Task: estimate the r2SCAN meta-GGA result for migration of the S interstitial in titanium carbide [Fm-3m, #225] (kick-out configuration with S in place of C at the energy minimum, taken at the highest saddle for 3D migration, with 2 C and 2 Ti around S).
Answer: vibrational energy ħω of S in the fixed host (lower of two modes across the path) 53 meV and vibrational energy ħω of S in the fixed host (higher of two modes across the path) 82 meV

Task: estimate the HSE06 on r2SCAN geometries result for a Zn atom (bonded to 4 O at 1.91 to 2.16 Å) in amorphous mixed oxide of indium, gallium and zinc in the atomic proportions 2:1:3 (defect-free, melt-quenched sample 5) (remark: such values missed their lab check; a learned potential made the glass).
Answer: quadrupole coupling C_Q of ⁶⁷Zn 33.7 MHz

Q: What does DFT (PBEsol) give for Pt migration by the interstitial mechanism in alpha-quartz GeO2 [P3121] (path: the lowest for long-range travel along one line, charge 0) (remark: a rival form or path lies close; not checked against measurements)?
A: The migration volume (positive if pressure raises the barrier) is 5.4 Å³, the slope of the migration barrier with tensile biaxial strain in the (001) plane is -38 meV/%, the slope of the migration barrier with tensile strain under uniaxial stress along [100] (minimum over orientations) is -28 meV/% and the slope of the migration barrier with tensile strain under uniaxial stress along [100] (maximum over orientations) is -1 meV/%.

Task: estimate the r2SCAN meta-GGA result for a C–La defect pair (C_O–La_Zr) in baddeleyite (zirconia) (q = +3, 3-fold coordinated O site, host O–Zr bond lengths 2.05–2.16 Å).
Answer: Bader charge of O (one atom 4.3 Å from the defect's centre) -1.31 e, Bader charge of O (one atom 4.6 Å from the defect's centre) -1.33 e, Bader charge of O (one atom 5.1 Å from the defect's centre) -1.34 e and Bader charge of O (one atom 5.2 Å from the defect's centre) -1.33 e

Task: estimate the optB86b-vdW result for a parallel bilayer of boron phosphide midway between Ab Bc and Ab Ca stacking (sites labeled bottom to top, uppercase for anions and lowercase for cations) (remark: not checked against measurements).
Answer: energy relative to Ab Bc stacking 10.70 meV per unit cell and interlayer spacing between the facing atomic planes 3.696 Å

Q: What does RPBE//rev-vdW-DF2 give for Hf(N(CH3)2)3 adsorbed on Si-terminated HfSi(210) (axes b < c < a) (remark: the same calculation in rev-vdW-DF2 missed its lab check)?
A: The formation energy (against Hf(s), CH4(g), NH3(g) and H2(g)) is 4.76 eV.

Q: What does HSE06 on r2SCAN geometries give for an O atom (bonded to 2 Ga and 1 Zn at 1.83 to 2.02 Å) in amorphous gallium zinc oxide with an atomic Ga:Zn ratio of 5:1 (defect-free, melt-quenched sample 8) (remark: such values missed their lab check; a learned potential made the glass)?
A: The quadrupole coupling C_Q of ¹⁷O is 5.65 MHz.

Q: What does r2SCAN meta-GGA give for an Al atom (bonded to 4 O at 1.83 to 2.01 Å and 2 Mo at 2.80 to 3.14 Å; 2.4 Å into the amorphous Al2O3 from the electrode's outer plane) in a stack of Mo(110)/a-Al2O3/Mo(110) (remark: one small model of the interface; the stack has a lower, rebuilt form)?
A: The Bader charge of Al (ground state) is 2.27 e and the gain of electrons on the atom with a core hole (in the bands within about 1 eV of the Fermi level) is 0.04.

Task: estimate the r2SCAN-D4/SMD//B3LYP-D4 with no outer waters result for the aqueous conversion of [CeF4(H2O)3]⁻ (distorted capped trigonal prismatic, doublet) to [CeF4(H2O)]⁻ (trigonal bipyramidal, doublet) (balanced by liquid water) (remark: not checked against measurements; Ce's f orbital was held fixed, which can move it by several kJ/mol).
Answer: standard Gibbs energy change at 25 °C -9.8 kJ/mol

Q: What does rev-vdW-DF2 give for O2(ads) → 2 O(ads) on the Ru(10-15) surface with a preadsorbed dmpd coverage of 1.2 nm⁻² (1.69 nm² cell, dmpd: 2,4-dimethylpentadienyl) (remark: this method missed its lab check on clean surfaces' barriers; the clean surface's value is doubtful; the clean surface's cell may differ in width)?
A: The energy of the transition state less that on the clean surface, both relative to the gas is -0.05 eV.

Task: estimate the HSE06 hybrid DFT result for an Al vacancy in the near-interface region of Si3N4 on polar-face Al0.25Ga0.75N (5.8 Å into the Al0.25Ga0.75N from interface 1, the metal face, (0001), of Al0.25Ga0.75N against Si3N4, site bonded to 4 N) (remark: one site in one model; the defect moves or rebonds away from this site; this method missed its lab check).
Answer: effective correlation energy U (charge +3) 1.16 eV

Q: What does r2SCAN ΔSCF on r2SCAN+rVV10 geometries give for a surface Ti atom (bonded to 5 O, and to O of the adsorbate; 1.5 Å below the adsorbate-free surface's top heavy atom) beside intact adsorbed EtCOOH on hydroxylated anatase TiO2(001) surface (4.7 terminal OH/nm²) (θ = 0.78 nm⁻²) (remark: the real surface's full reconstruction is left out; less sure for a transition metal in a compound)?
A: The core-level Ti 2p3/2 binding-energy shift (relative to the substrate's own line) is 0.19 eV, the initial-state part of the Ti 2p3/2 shift (relative to the substrate's own line) is 0.12 eV and the final-state (screening) part of the Ti 2p3/2 shift (relative to the substrate's own line) is 0.07 eV.

Q: What does DFT (PBEsol) give for the band of the bend of CH bonded to two C and Ru (mixed with the C-C stretch of CH bonded to two C and Ru; the highest in wavenumber of 7 such; 3 modes per cell) at the reacting site after the step RuCp2 → C10H9Ru* + H* (RuCp2 dissociates at a C-H bond of a ring) on Ir(111), with a quarter layer of O in fcc hollows (2×2) (1.0 nm² supercell) (remark: not checked against measurements; the product may have lower forms)?
A: The infrared intensity (per cell, field normal to the surface) is 3.8 km/mol.

Q: What does r2SCAN meta-GGA give for an O atom (bonded to 3 Ga at 1.84 to 1.86 Å) in amorphous Ga-Zn oxide (Ga:Zn = 2:1) (defect-free, quenched sample 3) (remark: such values missed their lab check; a learned potential made the glass)?
A: The quadrupole coupling C_Q of ¹⁷O is 5.63 MHz and the field-gradient asymmetry η is 0.08.

Task: estimate the r2SCAN meta-GGA result for a N–Y defect pair (N_O–Y_Hf) in hafnium silicate [I41/amd, #141] (lowest-energy configuration for each charge state) (remark: the pair may not be bound; not checked against measurements).
Answer: relaxation volume (charge -1, Fermi level at the valence band top) 11.7 Å³ and relaxation volume (charge -1, Fermi level at the conduction band bottom) 7.7 Å³

Task: estimate the transition-state theory on rev-vdW-DF2//r2SCAN+rVV10 result for the etch step CH2F2(g) → CH2F (on 1 Si) + F (on 1 Si) (CH2F2 breaking its C-F bond) on clean Si(111) (2×2) surface with adatoms and rest atoms (surface unit cell of 1.54 nm²) (remark: not checked against measurements).
Answer: log10 of the rate of crossing the barrier in s⁻¹ (from the gas at 1 Torr, per free site, 25 °C) -7.1, log10 of the rate of crossing the barrier in s⁻¹ (from the gas at 1 Torr, per free site, 250 °C) -3.3, log10 of the rate of crossing the barrier in s⁻¹ (from the gas at 1 Torr, per free site, 600 °C) -1.0, log10 of the rate constant of crossing the barrier in s⁻¹ (from the adsorbed state, 25 °C) -0.8, log10 of the rate constant of crossing the barrier in s⁻¹ (from the adsorbed state, 250 °C) 4.4 and log10 of the rate constant of crossing the barrier in s⁻¹ (from the adsorbed state, 600 °C) 7.3

Q: What does G0W0@ωB97X-D3(BJ)//ωB97X-D3(BJ) give for gaseous SnH2(OMe) (name: dihydrido(methoxo)tin) (remark: not checked against measurements)?
A: The binding energy of occupied level 7 (counted from the highest, with levels of like energy grouped) is 14.0 eV, the binding energy of occupied level 8 (counted from the highest, with levels of like energy grouped) is 14.3 eV, the binding energy of occupied level 9 (counted from the highest, with levels of like energy grouped) is 15.2 eV, the binding energy of occupied level 10 (counted from the highest, with levels of like energy grouped) is 16.8 eV, the binding energy of occupied level 11 (counted from the highest, with levels of like energy grouped) is 17.1 eV and the binding energy of occupied level 12 (counted from the highest, with levels of like energy grouped) is 21.9 eV.

Task: estimate the ωB97M-V//r2SCAN+rVV10 result for the etch step (*NH)3SiF + HF(g) + HF(g) → (*NH)2SiF2 + *NH2 + HF(g) (HF breaking the Si-N back bond, with a second HF as the proton's relay; NH in place of three of the site's O neighbours) on hydroxylated (101) surface of α-cristobalite SiO2 with 4.9 single silanol groups nm⁻² (surface unit cell of 1.63 nm²) (remark: not checked against measurements; a proton is already shared or passed in the adsorbed state).
Answer: co-adsorption energy of both molecules before reaction (negative if bound) -0.94 eV

Task: estimate the harmonic transition-state theory on optB88-vdW//rev-vdW-DF2 result for the reaction Ni(acac)2* → Ni(acac)* + acac* on Ni/Si-terminated NiSi(111) precovered with 3.9 I per nm² (1.54 nm² cell, acac: acetylacetonate) (remark: the same calculation in rev-vdW-DF2 missed its lab check on clean surfaces' barriers; no saddle, and the path may rise further; may be too fast, as any rise to the separated fragments isn't counted; DFT didn't follow the whole path).
Answer: log10 of the forward rate constant in s⁻¹ (200 °C) 10.4, log10 of the forward rate constant in s⁻¹ (300 °C) 10.8, log10 of the forward rate constant in s⁻¹ (400 °C) 11.2 and log10 of the reaction probability per collision from the gas (300 °C, if the layer doesn't block it) 0.0

Task: estimate the PBEsol on r2SCAN geometries result for Zn diffusion by exchange with a vacancy in hafnium diboride [P6/mmm, #191] (at a Hf lattice site with a paired Hf vacancy, rich limits bounded by the pure elements or by spontaneously forming vacancies, no competing compounds included) (remark: the same calculation in r2SCAN missed its lab check; may not be converged with the cell's size; an upper bound; diffusion in real samples may be far faster).
Answer: activation energy of diffusion with equilibrium vacancies (Hf-rich) 10.33 eV and activation energy of diffusion with equilibrium vacancies (B-rich) 7.09 eV

Q: What does PBEsol on r2SCAN+rVV10 geometries give for an unsupported ultrathin film of rutile-phase TiO2 (P42/mnm) consisting of 6 cation planes parallel to (110) (2×1 lateral cell (38 Å²), no adsorbates, 1 substitutional Ce at Ti sites, dopants in the film centre) (remark: not checked against measurements)?
A: The solution energy (taking up fluorite CeO2 and giving off rutile TiO2) is 1.934 eV per Ce and the magnitude of the change on doping in the vacuum-level step is 0.42 eV.

Q: What does r2SCAN meta-GGA give for a free-standing 1.21 nm thick (110) film of Rh [Fm-3m] (9 atomic layers, with 9.8 F atoms/nm² adsorbed in an ordered layer on the top face, 300 K, current along [1-10]) (remark: not checked against measurements; magnetic here, unlike the bulk, perhaps spuriously; functionals differ widely on its moments)?
A: The ballistic conductance per width (Fermi level shifted by -0.2 eV) is 23.2 G₀/nm, the ballistic conductance per width (Fermi level shifted by -0.1 eV) is 22.2 G₀/nm, the ballistic conductance per width (Fermi level shifted by +0.1 eV) is 23.5 G₀/nm and the ballistic conductance per width (Fermi level shifted by +0.2 eV) is 23.4 G₀/nm.

Task: estimate the r2SCAN meta-GGA result for a Cd–N defect pair (Cd_In–N_P) in zinc-blende indium phosphide [F-43m, #216] (defect charge -1, point group C3v).
Answer: mean distance from N to 3 In neighbours (for the defect's N, 64-site cell, one k-point) 2.208 Å and net spin moment 0 μB

Q: What does transition-state theory on RPBE//r2SCAN+rVV10 give for the reaction GaCH3(g) + H* → GaH(CH3)* (insertion in a surface bond) at a surface Ge atom next to Ge on H-saturated Si(001)-(2×1) surface (2.36 nm² surface cell) (remark: not checked against measurements)?
A: The log10 of the rate of crossing the barrier in s⁻¹ (from the gas at 1 Torr, per free site, 400 °C) is -3.9, the log10 of the rate of crossing the barrier in s⁻¹ (from the gas at 1 Torr, per free site, 600 °C) is -2.4, the log10 of the rate of crossing the barrier in s⁻¹ (from the gas at 1 Torr, per free site, 800 °C) is -1.4 and the log10 of the rate of crossing the barrier in s⁻¹ (from the gas at 1 Torr, per free site, 1000 °C) is -0.6.

Task: estimate the r2SCAN meta-GGA result for KTaO3 [Pm-3m] (cubic perovskite structure, in tension along [110], other stresses relaxed) (remark: run without spin, though a magnetic state lies lower at the highest stress; on a k-mesh that may miss the band edges; past the first instability in r2SCAN).
Answer: calculated band gap (at 15% tensile strain) 1.55 eV, calculated band gap (at 17.5% tensile strain) 1.31 eV, calculated band gap (at 20% tensile strain) 1.06 eV, calculated band gap (at 22.5% tensile strain) 0.83 eV, calculated band gap (at 25% tensile strain) 0.60 eV and calculated band gap (at 27.5% tensile strain) 0.38 eV

Task: estimate the ωB97X-D3(BJ) result for gas-phase ligand exchange between WH2(CH3)4 and SiH4 to form WH3(CH3)3 and SiH3CH3.
Answer: W-C distance (reacting bond in the first reactant) 2.10 Å, W-C Mayer bond order (reacting bond in the first reactant) 1.10, Hirshfeld charge on the W in the first reactant 0.54 e, Si-H distance (reacting bond in the second reactant) 1.48 Å, Si-H Mayer bond order (reacting bond in the second reactant) 0.96 and Hirshfeld charge on the Si in the second reactant 0.29 e

Q: What does r2SCAN+rVV10 give for a bilayer of GaSe-type GaInTe2 (Te-In-Ga-Te from the bottom) on GaSe-type GaInTe2 (Te-Ga-In-Te from the bottom) with its upper layer shifted 5/12 of the cell's long diagonal from AbbA AbbA stacking (sites lettered from the bottom, anions in capitals, AbbA BccB is at 1/3) (remark: not checked against measurements)?
A: The energy relative to AbbA BccB stacking is 10.57 meV per unit cell, the interlayer spacing between the facing atomic planes is 3.516 Å and the electrostatic potential step (vacuum above minus below) is -16.2 mV.

Q: What does harmonic transition-state theory on rev-vdW-DF2 give for the reaction Cu(hfac)2* → Cu(hfac)* + hfac* on Al/Cu-terminated η2-CuAl(001) (axes b < c < a) (hfac: hexafluoroacetylacetonate) (remark: this method missed its lab check on barriers; it probably has a faster way to split; an earlier saddle may be higher)?
A: The log10 of the forward rate constant in s⁻¹ (200 °C) is 9.8, the log10 of the forward rate constant in s⁻¹ (300 °C) is 10.3, the log10 of the forward rate constant in s⁻¹ (400 °C) is 10.7, the log10 of the backward rate constant in s⁻¹ (300 °C, per site at unit coverages) is -2.1 and the log10 of the reaction probability per collision from the gas (300 °C) is 0.0.

Task: estimate the DFT (PBEsol) result for wurtzite GaN co-doped with Li (4.17% of cation sites) and P (4.17% of cation sites) (fully relaxed, one Ga44Li2P2N48 SQS, uniform switching through the layered hexagonal (P6_3/mmc) structure) (remark: the same calculation in r2SCAN+rVV10 missed its lab check; real films switch at far lower fields).
Answer: intrinsic coercive field from the path's steepest slope (forward) 37.2 MV/cm and intrinsic coercive field from the path's steepest slope (backward) 39.5 MV/cm

Task: estimate the r2SCAN+rVV10 result for an N dangling bond (backed by two Si) near the interface of nitrided SiO2 on Si(110) (0.3 Å into the amorphous SiO2 from interface 2, total charge 0, reaction: N-H + H′2 → N-H′ + HH′) (remark: one path at one site in one model; the same calculation in HSE06 missed its lab check).
Answer: forward barrier 3.23 eV, reverse barrier 3.23 eV and reaction energy (final less initial state) 0.00 eV

Task: estimate the r2SCAN+rVV10 result for a free-standing (111) film of 6 cation layers cut from polar orthorhombic (Pca21) HfO2 (polar axis c, with 1 × (OH⁻ added on the positive face and H⁺ added on the negative face), doped with 2 Al for Hf and 1 O vacancy per 45 Å² cell, dopants in the outermost cation layer at the polarization's positive face) (remark: this method missed its lab check; includes a lasting rearrangement of the host; the doped film is only metastable with the dopants in the middle).
Answer: segregation energy from the film's middle (negative if favorable) -0.990 eV per Al

Task: estimate the HSE06 hybrid DFT result for a C dangling bond back-bonded to three Si atoms near the interface of SiO2 on the polar (0001) and (000-1) faces of 4H-SiC (0.8 Å into the 4H-SiC from interface 2, the C face, (000-1), of 4H-SiC against SiO2, total charge 0, reaction: C-H + HCl → C-Cl + H2) (remark: one path at one site in one model; the reactants have a lower arrangement; the products have a lower arrangement; not checked against measurements).
Answer: reaction energy (final less initial state) 4.40 eV